Formula; System; Functional; Remark; Result
an S vacancy with added 2 F near the interface of amorphous HfO2 on monolayer WS2; 1.5 Å into the monolayer WS2 from interface 1; HISS; "one site in one model; includes a wider rearrangement of the stack; not checked against measurements"; "passivation reaction energy (negative if exothermic) exchanging atoms with F2 molecules (Fermi level at mid-gap of monolayer WS2) -5.74 eV; passivation reaction energy (negative if exothermic) from 2 HF, releasing H2 (Fermi level at mid-gap of monolayer WS2) 0.34 eV"
F-decorated V_O near the interface between the (100) face of orthorhombic Hf0.5Zr0.5O2 and amorphous SiO2; at a depth of 5.7 Å in amorphous SiO2 from interface 1; HSE06; "one site in one model; includes a wider rearrangement of the stack; not checked against measurements"; "passivation reaction energy (negative if exothermic) exchanging atoms with F2 molecules (Fermi level at mid-gap of orthorhombic Hf0.5Zr0.5O2) -4.08 eV; passivation reaction energy (negative if exothermic) from HF, releasing 1/2 H2 (Fermi level at mid-gap of orthorhombic Hf0.5Zr0.5O2) -1.17 eV"
O vacancy with added 2 F near the interface of SiO2 on relaxed Si0.5Ge0.5(001); at a depth of 0.0 Å in amorphous SiO2 from interface 1; r2SCAN; "one site in one model; not checked against measurements"; "passivation reaction energy (negative if exothermic) exchanging atoms with F2 molecules (Fermi level at mid-gap of Si0.5Ge0.5) -8.32 eV; passivation reaction energy (negative if exothermic) from 2 HF, releasing H2 (Fermi level at mid-gap of Si0.5Ge0.5) -2.69 eV"
As dangling bond (backed by two Ga) with added F near the interface of Al2O3 on As-terminated GaAs(001); top interface Al2O3/GaAs(001) with As termination, no. 1, 0.7 Å on the GaAs side; HSE06; "one site in one model; the site was built around H, so may be tight; a lower structure may be missing; the passivant doesn't stay bonded at the defect; the defect moves or rebonds away from this site; not checked against measurements"; "passivation reaction energy (negative if exothermic) exchanging atoms with F2 molecules (Fermi level at mid-gap of GaAs) -4.63 eV; passivation reaction energy (negative if exothermic) from HF, releasing 1/2 H2 (Fermi level at mid-gap of GaAs) -1.73 eV"
O vacancy with added F near the interface of amorphous SiO2 on monolayer MoS2; at a depth of 1.8 Å in amorphous SiO2 from interface 1; r2SCAN+rVV10; "one site in one model; includes a wider rearrangement of the stack; not checked against measurements"; "passivation reaction energy (negative if exothermic) exchanging atoms with F2 molecules (Fermi level at mid-gap of monolayer MoS2) -4.76 eV; passivation reaction energy (negative if exothermic) from HF, releasing 1/2 H2 (Fermi level at mid-gap of monolayer MoS2) -1.95 eV"
regular Si-Si bond decorated with 2 F near the Si(001)/Si4O5N2 interface; at a depth of 0.1 Å in amorphous Si4O5N2 from interface 2; HISS; "one site in one model; a lower state of another sort isn't counted; not checked against measurements"; "passivation reaction energy (negative if exothermic) exchanging atoms with F2 molecules (Fermi level at mid-gap of Si) -7.26 eV; passivation reaction energy (negative if exothermic) from 2 HF, releasing H2 (Fermi level at mid-gap of Si) -1.17 eV"
complex of one oxygen vacancy and 2 fluorine atoms near the interface of amorphous SiO2 with the β-Ga2O3(-201) substrate; 1.0 Å into β-Ga2O3 from interface 1; r2SCAN; "one site in one model; not checked against measurements"; "passivation reaction energy (negative if exothermic) exchanging atoms with F2 molecules (Fermi level at mid-gap of β-Ga2O3) -8.15 eV; passivation reaction energy (negative if exothermic) from 2 HF, releasing H2 (Fermi level at mid-gap of β-Ga2O3) -2.52 eV"
Si dangling bond (backed by three Si) with added F near the interface of SiO2 on Si0.75Ge0.25(001) strained to Si; 0.8 Å from interface 2 on the Si0.75Ge0.25 side; HSE06; "one site in one model; the site was built around H, so may be tight; a lower structure may be missing; not checked against measurements"; "passivation reaction energy (negative if exothermic) exchanging atoms with F2 molecules (Fermi level at mid-gap of Si0.75Ge0.25) -4.72 eV; passivation reaction energy (negative if exothermic) from HF, releasing 1/2 H2 (Fermi level at mid-gap of Si0.75Ge0.25) -1.81 eV"
O vacancy with added 2 F near the interface of amorphous Al2O3 on SnO(001); 2.7 Å from interface 1 on the SnO side; HSE06+D3(BJ); "one site in one model; includes a wider rearrangement of the stack; a lower state of another sort isn't counted; its depth differs with its charge; not checked against measurements"; "passivation reaction energy (negative if exothermic) exchanging atoms with F2 molecules (Fermi level at mid-gap of SnO) -6.93 eV; passivation reaction energy (negative if exothermic) from 2 HF, releasing H2 (Fermi level at mid-gap of SnO) -1.12 eV"
N_O + F near the interface of amorphous SiO2 on amorphous InGaZnO4; at a depth of 1.3 Å in amorphous InGaZnO4 from interface 1; HSE06; "one site in one model; includes a wider rearrangement of the stack; a lower state of another sort isn't counted; an unsure charge correction; its depth differs with its charge; not checked against measurements"; "passivation reaction energy (negative if exothermic) exchanging atoms with F2 molecules (Fermi level at mid-gap of amorphous InGaZnO4) -3.33 eV; passivation reaction energy (negative if exothermic) from HF, releasing 1/2 H2 (Fermi level at mid-gap of amorphous InGaZnO4) -0.43 eV"
V_N–2F complex near the Al2O3/GaN(0001) interface; distance from interface 2 0.9 Å, within GaN, (000-1) N-face in contact with Al2O3; HISS; "one site in one model; includes a wider rearrangement of the stack; its depth differs with its charge; not checked against measurements"; "passivation reaction energy (negative if exothermic) exchanging atoms with F2 molecules (Fermi level at mid-gap of GaN) -7.91 eV; passivation reaction energy (negative if exothermic) from 2 HF, releasing H2 (Fermi level at mid-gap of GaN) -1.83 eV"
S vacancy with added F near the interface of amorphous HfO2 on monolayer MoS2; distance to interface 1 = 1.5 Å, in 1L-MoS2; HSE06+D3(BJ); "one site in one model; not checked against measurements"; "passivation reaction energy (negative if exothermic) exchanging atoms with F2 molecules (Fermi level at mid-gap of monolayer MoS2) -3.77 eV; passivation reaction energy (negative if exothermic) from HF, releasing 1/2 H2 (Fermi level at mid-gap of monolayer MoS2) -0.87 eV"